First-principles data

compound  functional  O 1s shift [eV]  Si 2p shift of the left atom [eV]
surface with H2N–Si(O)–Si–OH dimers  Quantum ESPRESSO (PBE, equivalent core)  -0.01  1.05